We ran r2SCAN meta-GGA on alpha-quartz SiO₂ (P3₂21, trigonal) (external pressure of 4 GPa) and found that its lattice constant a is 4.770 Å, its lattice constant c is 5.304 Å, its density is 2.864 g/cm³, its mean distance to the nearest neighbour is 1.607 Å, its shortest distance from O to its first shell of neighbours is 1.607 Å and its longest distance from O to its first shell of neighbours is 1.614 Å. When SiO2 (α-quartz, P3121) at ambient pressure is measured, a = 4.913, c = 5.405 Å. When SiO2 (β-quartz (low-temperature, trigonal), P3121) at ambient pressure is measured, the density is 2.65 g/cm³ (298 K).

We ran r2SCAN meta-GGA on SrCu₂O₂ (I4₁/amd, tetragonal) (+2% axial strain in the [001] direction) (remark: without LO-TO splitting) and found that its top optical phonon is 593 cm-1.

When CaSnTeO₆ (P312, trigonal) is calculated with PET-MAD-S 1.6 (machine-learned potential) (remark: without LO-TO splitting), the top optical phonon is 684 cm-1.

When Zr₂TiS₃H₃Cl₃ (Cm, monoclinic) is calculated with r²SCAN+D3(BJ), the mean distance from the Cl site to its 6 nearest neighbours is 2.626 Å.

We ran DFT (PBEsol) on BaAgSn (P4/nmm, tetragonal) (remark: without LO-TO splitting) and found that its top optical phonon is 140 cm-1.

When Ga₂AlBAs₄ (P3m1, trigonal) (keeping the Ga₂AlBP₄ lattice) is calculated with DFT-LDA, the calculated smallest direct gap is 0.221 eV.

We ran r2SCAN meta-GGA on TiRh2Al3 (P4/mmm) (+0.75% biaxial strain in the (001) plane) and found that its lowest optical phonon at the zone centre (negative if imaginary) is 116.3 cm⁻¹.

We ran r2SCAN meta-GGA on SrPdAs (P63/mmc) (on the lattice of SrPdP) and found that its lowest optical phonon at the zone centre (negative if imaginary) is 69.39 cm⁻¹.

When Cu2Sb-type MnGeAl (P4/nmm) is calculated with PBEsol+SOC, the density of states within about 0.2 eV of the Fermi level is 0.572 states/eV per atom.

When PtNiGe₂ (Pmc2₁, orthorhombic) is calculated with r2SCAN meta-GGA, the phonon-limited resistivity at 300 K is 19 μΩ cm.

We ran r2SCAN meta-GGA on LaAuZn₂Sn (I4mm, tetragonal) (remark: without LO-TO splitting) and found that its top optical phonon is 176 cm-1.

We ran r2SCAN meta-GGA on BeZn₃SeTe₃ (Amm2, orthorhombic) and found that its mean electron mass is 0.15 m_e.

We ran r²SCAN+SOC on Ba₂Au₂Sn (Immm, orthorhombic) (biaxially strained by +3% in the (100) plane) and found that its volume is 31 Å³/atom.

When CsLiTeBr₆ (P312, trigonal) is calculated with DFT-LDA, the volume is 35 Å³/atom.

When ZrTaC (P2₁/m, monoclinic) is calculated with HSE06 hybrid DFT, the energy of formation is -0.7 eV/atom.

We ran r²SCAN+SOC on CaAu₂AgZn₂ (P3̄m1, trigonal) (biaxially strained by -3% in the (0001) plane) and found that its volume is 19 Å³/atom.

We ran r2SCAN meta-GGA on TiVPd2Si4 (P4/mmm) (remark: without LO-TO splitting) and found that its top optical phonon is 348 cm-1.

When BaCaN₄ (C2, monoclinic) is calculated with DFT-LDA, the density of states within about 0.4 eV of the Fermi level is 0.476 states/eV per atom.

When MgPt₂In (I4/mmm, tetragonal) (biaxially strained by +3% in the (001) plane) is calculated with r2SCAN meta-GGA, the strain normal to the (001) plane is -4.183 %.

When InAl2Sb3 (I-4m2) is calculated with DFT (PBEsol), the shear modulus (Hill average) is 25.84 GPa, the Young's modulus (Hill average) is 66.12 GPa, the elastic constant C11 is 89.77 GPa, the elastic constant C12 is 22.71 GPa and the elastic constant C13 is 38.18 GPa.

We ran r²SCAN+SOC on LiTlGeF₆ (P312, trigonal) and found that its volume is 15 Å³/atom.

We ran r2SCAN meta-GGA on NiAg₄Sn (C2/m, monoclinic) (keeping the PdAg₄Sn lattice) and found that its lowest optical phonon at the zone centre (negative if imaginary) is 39.02 cm⁻¹.

We ran r²SCAN-L on PbZnSSe (P6₃mc, hexagonal) and found that its mean electron mass is 0.33 m_e.

We ran r2SCAN meta-GGA on HfZr₄Au (P4/mmm, tetragonal) (remark: without LO-TO splitting) and found that its top optical phonon is 186 cm-1.

When RbCsCaH4 (I4mm) is calculated with HSE06 hybrid DFT, the calculated smallest direct gap is 4.196 eV.

We ran DFT (PBEsol) on LaGe (Pnma) and found that its energy of formation is -0.9 eV/atom.

When SrFI (P4/nmm, tetragonal) is calculated with DFT (PBEsol), the long-wavelength refractive index (mean over directions) is 1.911 and the birefringence (extraordinary less ordinary index) is -0.099.

When Bi₂Sb₂STe₅ (R3m, rhombohedral) is calculated with DFT-LDA (remark: doubtful: it includes the strain energy of another functional's geometry), the energy of formation is -0.2 eV/atom.

When Hg5Se2Te3 (R3m) is calculated with MACE-MPA-0+D3(BJ) (machine-learned potential), the bulk modulus is 40 GPa.

We ran SOGGA on Hg2GeSiAs4 (I-4) (+1% uniaxial strain along [001]) and found that its lowest optical phonon at the zone centre (negative if imaginary) is 23.07 cm⁻¹.

When Na₂AgTlBr₆ (R3, rhombohedral) is calculated with r²SCAN+SOC, the energy of formation is -1.1 eV/atom.

When Pd2CdCu3 (P4/mmm) is calculated with PET-OMat-S (machine-learned potential), the energy of formation is -0.1 eV/atom.